First-principles data

* gaseous BFI2, name: fluorodiiodoborane: ωB97M-V//ωB97X-D3(BJ) boron 2p content of the orbital containing the added electron in the relaxed negative ion 33 %, iodine 5p content of the orbital containing the added electron in the relaxed negative ion 28 %, boron 2s content of the orbital containing the added electron in the relaxed negative ion 23 %, fluorine 2p content of the orbital containing the added electron in the relaxed negative ion 5 %, fraction of the relaxed anion's excess-electron orbital outside the occupied free-atom shells 10 %, root-mean-square (RMS) radius of the orbital occupied by the extra electron in the geometry-optimized anion 2.1 Å
* gaseous BMe(NMe2), name: (dimethylamido)(methyl)boron: ωB97M-V//ωB97X-D3(BJ) (remark: more diffuse functions might bind the anion more; the ion is at best metastable) boron 2p content of the orbital containing the added electron in the relaxed negative ion 50 %, boron 2s content of the orbital containing the added electron in the relaxed negative ion 22 %, hydrogen 1s content of the orbital containing the added electron in the relaxed negative ion 7 %, carbon 2p content of the orbital containing the added electron in the relaxed negative ion 4 %, fraction of the relaxed anion's excess-electron orbital outside the occupied free-atom shells 12 %, root-mean-square (RMS) radius of the orbital occupied by the extra electron in the geometry-optimized anion 2.1 Å
* gaseous B(SiH3)2, name: bis(silyl)boron: ωB97M-V//ωB97X-D3(BJ) boron 2p content of the orbital containing the added electron in the relaxed negative ion 73 %, hydrogen 1s content of the orbital containing the added electron in the relaxed negative ion 16 %, fraction of the relaxed anion's excess-electron orbital outside the occupied free-atom shells 8 %, root-mean-square (RMS) radius of the orbital occupied by the extra electron in the geometry-optimized anion 1.8 Å